Calculated properties

formula  symmetry  system  functional  harmonic mean of the directional hole effective masses [m0]
monoclinic As1 Se2  No. 12  two-dimensional structure, 1L nanosheet  rVV10  0.279